DFT results

PbPd2Sc in Fm-3m, (110)-oriented surface, 4.7 Å film / r²SCAN+rVV10 / density of states within about 0.2 eV of the Fermi energy 0.573 states/eV per atom
RuSi3Sr in I4mm, (100)-oriented surface, 6.3 Å film / DFT-r2SCAN / density of states within about 0.2 eV of the Fermi energy 0.469 states/eV per atom
C4Hf2TiW in R3m, (11-20)-oriented surface, 6.3 Å film / DFT (LDA) / density of states within about 0.2 eV of the Fermi energy 0.399 states/eV per atom
Ge2SbSe3 in P2_1/m, isolated sheet, 2 layers / r²SCAN+rVV10 / density of states within about 0.2 eV of the Fermi energy 0.194 states/eV per atom
AgAuSc in I4mm / DFT-HSE06 / density of states within about 0.2 eV of the Fermi energy 0.289 states/eV per atom / average Fermi velocity 6.746 10⁵ m/s
Ni2PTe2 in P63/mmc / DFT (LDA) / density of states within about 0.2 eV of the Fermi energy 0.563 states/eV per atom
CoRhSe4Ti in Cm / DFT-PBEsol / density of states within about 0.2 eV of the Fermi energy 0.638 states/eV per atom / spin polarisation near the Fermi level -2.89 % / maximum spin magnetic moment on a single atom 0.424 μB
C2UW in Pnma, (001)-oriented surface, 16.5 Å film / SG4 / density of states within about 0.2 eV of the Fermi energy 1.056 states/eV per atom